Computed values

orthorhombic zirconium pentatelluride (ZrTe5) (Cmcm), electrons
functional: HSE06 + SOC
thermoelectric power (TEP) at 900 K with doping of 1e+18 per cubic centimetre: -55 μV/K
thermoelectric power (TEP) at 900 K with doping of 1e+19 per cubic centimetre: -83 μV/K
thermoelectric power (TEP) at 900 K with doping of 1e+20 per cubic centimetre: -204 μV/K
thermoelectric power (TEP) at 900 K with doping of 1e+21 per cubic centimetre: -106 μV/K

AgCO2 (P21/c), electrons
functional: r²SCAN + SOC
thermoelectric power (TEP) at 900 K with doping of 1e+18 per cubic centimetre: -856 μV/K
thermoelectric power (TEP) at 900 K with doping of 1e+19 per cubic centimetre: -658 μV/K
thermoelectric power (TEP) at 900 K with doping of 1e+20 per cubic centimetre: -460 μV/K
thermoelectric power (TEP) at 900 K with doping of 1e+21 per cubic centimetre: -265 μV/K

trigonal Mg2Ga2Se2S3 (P-3m1), electrons
functional: r²SCAN + SOC
thermoelectric power (TEP) at 900 K with doping of 1e+18 per cubic centimetre: -513 μV/K
thermoelectric power (TEP) at 900 K with doping of 1e+19 per cubic centimetre: -324 μV/K
thermoelectric power (TEP) at 900 K with doping of 1e+20 per cubic centimetre: -185 μV/K

orthorhombic CuCoPtS4 (Imma), holes
functional: HSE06 + SOC
thermoelectric power (TEP) at 900 K with doping of 1e+18 per cubic centimetre: 636 μV/K
thermoelectric power (TEP) at 900 K with doping of 1e+19 per cubic centimetre: 568 μV/K
thermoelectric power (TEP) at 900 K with doping of 1e+20 per cubic centimetre: 374 μV/K
thermoelectric power (TEP) at 900 K with doping of 1e+21 per cubic centimetre: 191 μV/K

hexagonal barium oxychloride (Ba4OCl6) (P6_3mc), electrons
functional: r²SCAN + SOC
thermoelectric power (TEP) at 900 K with doping of 1e+18 per cubic centimetre: -730 μV/K
thermoelectric power (TEP) at 900 K with doping of 1e+19 per cubic centimetre: -532 μV/K
thermoelectric power (TEP) at 900 K with doping of 1e+20 per cubic centimetre: -338 μV/K
thermoelectric power (TEP) at 900 K with doping of 1e+21 per cubic centimetre: -160 μV/K

rhombohedral Li4TaNb3O12 (R3), electrons
functional: r²SCAN + SOC
thermoelectric power (TEP) at 900 K with doping of 1e+18 per cubic centimetre: -830 μV/K
thermoelectric power (TEP) at 900 K with doping of 1e+19 per cubic centimetre: -632 μV/K
thermoelectric power (TEP) at 900 K with doping of 1e+20 per cubic centimetre: -434 μV/K
thermoelectric power (TEP) at 900 K with doping of 1e+21 per cubic centimetre: -236 μV/K

rhombohedral sodium hexafluoroarsenate (R-3), electrons
functional: HSE06 + SOC
thermoelectric power (TEP) at 900 K with doping of 1e+18 per cubic centimetre: -621 μV/K
thermoelectric power (TEP) at 900 K with doping of 1e+19 per cubic centimetre: -423 μV/K
thermoelectric power (TEP) at 900 K with doping of 1e+20 per cubic centimetre: -231 μV/K
thermoelectric power (TEP) at 900 K with doping of 1e+21 per cubic centimetre: -79 μV/K

triclinic C4H12CaO10 (P-1), holes
functional: HSE06 + SOC
remark: The holes are so heavy that they may hop rather than move in bands, which the calculation assumes
thermoelectric power (TEP) at 900 K with doping of 1e+18 per cubic centimetre: 756 μV/K
thermoelectric power (TEP) at 900 K with doping of 1e+19 per cubic centimetre: 557 μV/K
thermoelectric power (TEP) at 900 K with doping of 1e+20 per cubic centimetre: 358 μV/K
thermoelectric power (TEP) at 900 K with doping of 1e+21 per cubic centimetre: 154 μV/K

orthorhombic BaYCuS3 (Cmcm), holes
functional: HSE06 + SOC
thermoelectric power (TEP) at 900 K with doping of 1e+18 per cubic centimetre: 713 μV/K
thermoelectric power (TEP) at 900 K with doping of 1e+19 per cubic centimetre: 515 μV/K
thermoelectric power (TEP) at 900 K with doping of 1e+20 per cubic centimetre: 321 μV/K
thermoelectric power (TEP) at 900 K with doping of 1e+21 per cubic centimetre: 146 μV/K

BaGaH5 (P21), holes
functional: r²SCAN + SOC
thermoelectric power (TEP) at 900 K with doping of 1e+18 per cubic centimetre: 675 μV/K
thermoelectric power (TEP) at 900 K with doping of 1e+19 per cubic centimetre: 477 μV/K
thermoelectric power (TEP) at 900 K with doping of 1e+20 per cubic centimetre: 285 μV/K
thermoelectric power (TEP) at 900 K with doping of 1e+21 per cubic centimetre: 125 μV/K

Bi2GeSe4 (R3m), electrons
functional: r²SCAN + SOC
remark: The undoped crystal's own electrons and holes change the coefficient by 10 μV/K or more up to 10¹⁹ per cm³ at 300 K, up to 10²⁰ at 600 K and up to 10²⁰ at 900 K, and the second set's often at heavier doping and lower temperature too. Those values, of which some even have their sign reversed, hang on the overlap, and on giving electrons and holes the same relaxation time. r2SCAN can close a real gap. HSE06 gives these bands a gap of 0.03 eV
thermoelectric power (TEP) at 900 K with doping of 1e+18 per cubic centimetre: -7 μV/K
thermoelectric power (TEP) at 900 K with doping of 1e+19 per cubic centimetre: -14 μV/K
thermoelectric power (TEP) at 900 K with doping of 1e+20 per cubic centimetre: -71 μV/K
thermoelectric power (TEP) at 900 K with doping of 1e+21 per cubic centimetre: -95 μV/K

orthorhombic YNbPt2Sn2 (Pmn2_1), electrons
functional: HSE06 + SOC
thermoelectric power (TEP) at 900 K with doping of 1e+18 per cubic centimetre: -422 μV/K
thermoelectric power (TEP) at 900 K with doping of 1e+19 per cubic centimetre: -498 μV/K
thermoelectric power (TEP) at 900 K with doping of 1e+20 per cubic centimetre: -310 μV/K
thermoelectric power (TEP) at 900 K with doping of 1e+21 per cubic centimetre: -143 μV/K

rhombohedral ordered Na0.5Li2.5Sn2 (R3m), holes
functional: HSE06 + SOC
thermoelectric power (TEP) at 900 K with doping of 1e+18 per cubic centimetre: -21 μV/K
thermoelectric power (TEP) at 900 K with doping of 1e+19 per cubic centimetre: -21 μV/K
thermoelectric power (TEP) at 900 K with doping of 1e+20 per cubic centimetre: -21 μV/K
thermoelectric power (TEP) at 900 K with doping of 1e+21 per cubic centimetre: -16 μV/K

monoclinic silicon diselenide (SiSe2) (P2_1/c), holes
functional: HSE06 + SOC
thermoelectric power (TEP) at 900 K with doping of 1e+18 per cubic centimetre: 800 μV/K
thermoelectric power (TEP) at 900 K with doping of 1e+19 per cubic centimetre: 602 μV/K
thermoelectric power (TEP) at 900 K with doping of 1e+20 per cubic centimetre: 404 μV/K
thermoelectric power (TEP) at 900 K with doping of 1e+21 per cubic centimetre: 205 μV/K

monoclinic In2Te2Se (Cc), holes
functional: r²SCAN + SOC
thermoelectric power (TEP) at 900 K with doping of 1e+18 per cubic centimetre: 644 μV/K
thermoelectric power (TEP) at 900 K with doping of 1e+19 per cubic centimetre: 450 μV/K
thermoelectric power (TEP) at 900 K with doping of 1e+20 per cubic centimetre: 262 μV/K
thermoelectric power (TEP) at 900 K with doping of 1e+21 per cubic centimetre: 106 μV/K

Cd3O2Cl2 (P21/c), holes
functional: HSE06 + SOC
thermoelectric power (TEP) at 900 K with doping of 1e+18 per cubic centimetre: 788 μV/K
thermoelectric power (TEP) at 900 K with doping of 1e+19 per cubic centimetre: 589 μV/K
thermoelectric power (TEP) at 900 K with doping of 1e+20 per cubic centimetre: 392 μV/K
thermoelectric power (TEP) at 900 K with doping of 1e+21 per cubic centimetre: 203 μV/K

tetragonal KBa4Sb3O (I4/mcm), holes
functional: r²SCAN + SOC
remark: The undoped crystal's own electrons and holes change the coefficient by 10 μV/K or more up to 10¹⁸ per cm³ at 900 K, and the second set's often at heavier doping and lower temperature too. Those values hang on the gap, and on giving electrons and holes the same relaxation time. r2SCAN usually makes a gap too narrow. HSE06 gives these bands a gap of 1.59 eV
thermoelectric power (TEP) at 900 K with doping of 1e+18 per cubic centimetre: 220 μV/K
thermoelectric power (TEP) at 900 K with doping of 1e+19 per cubic centimetre: 547 μV/K
thermoelectric power (TEP) at 900 K with doping of 1e+20 per cubic centimetre: 357 μV/K
thermoelectric power (TEP) at 900 K with doping of 1e+21 per cubic centimetre: 149 μV/K

orthorhombic BaYAgSe2S (Cmcm), holes
functional: r²SCAN + SOC
thermoelectric power (TEP) at 900 K with doping of 1e+18 per cubic centimetre: 656 μV/K
thermoelectric power (TEP) at 900 K with doping of 1e+19 per cubic centimetre: 459 μV/K
thermoelectric power (TEP) at 900 K with doping of 1e+20 per cubic centimetre: 271 μV/K
thermoelectric power (TEP) at 900 K with doping of 1e+21 per cubic centimetre: 126 μV/K

monoclinic Sr2Mg(BO3)2 (C2/m), holes
functional: HSE06 + SOC
thermoelectric power (TEP) at 900 K with doping of 1e+18 per cubic centimetre: 774 μV/K
thermoelectric power (TEP) at 900 K with doping of 1e+19 per cubic centimetre: 576 μV/K
thermoelectric power (TEP) at 900 K with doping of 1e+20 per cubic centimetre: 378 μV/K
thermoelectric power (TEP) at 900 K with doping of 1e+21 per cubic centimetre: 185 μV/K

Ba5Zn2(BO3)4F2 (C2/c), electrons
functional: HSE06 + SOC
thermoelectric power (TEP) at 900 K with doping of 1e+18 per cubic centimetre: -557 μV/K
thermoelectric power (TEP) at 900 K with doping of 1e+19 per cubic centimetre: -360 μV/K
thermoelectric power (TEP) at 900 K with doping of 1e+20 per cubic centimetre: -171 μV/K

CaZn(CO3)2 (R-3), electrons
functional: HSE06 + SOC
thermoelectric power (TEP) at 900 K with doping of 1e+18 per cubic centimetre: -647 μV/K
thermoelectric power (TEP) at 900 K with doping of 1e+19 per cubic centimetre: -449 μV/K
thermoelectric power (TEP) at 900 K with doping of 1e+20 per cubic centimetre: -255 μV/K
thermoelectric power (TEP) at 900 K with doping of 1e+21 per cubic centimetre: -92 μV/K

orthorhombic lithium zinc phosphate (LiZnPO4) (Pna2_1), electrons
functional: r²SCAN + SOC
thermoelectric power (TEP) at 900 K with doping of 1e+18 per cubic centimetre: -557 μV/K
thermoelectric power (TEP) at 900 K with doping of 1e+19 per cubic centimetre: -360 μV/K
thermoelectric power (TEP) at 900 K with doping of 1e+20 per cubic centimetre: -175 μV/K

orthorhombic Lu2ZrO5 (Cmcm), holes
functional: r²SCAN + SOC
thermoelectric power (TEP) at 900 K with doping of 1e+18 per cubic centimetre: 791 μV/K
thermoelectric power (TEP) at 900 K with doping of 1e+19 per cubic centimetre: 593 μV/K
thermoelectric power (TEP) at 900 K with doping of 1e+20 per cubic centimetre: 394 μV/K
thermoelectric power (TEP) at 900 K with doping of 1e+21 per cubic centimetre: 200 μV/K

monoclinic La3ONS2 (C2/m), electrons
functional: r²SCAN + SOC
thermoelectric power (TEP) at 900 K with doping of 1e+18 per cubic centimetre: -700 μV/K
thermoelectric power (TEP) at 900 K with doping of 1e+19 per cubic centimetre: -502 μV/K
thermoelectric power (TEP) at 900 K with doping of 1e+20 per cubic centimetre: -307 μV/K
thermoelectric power (TEP) at 900 K with doping of 1e+21 per cubic centimetre: -130 μV/K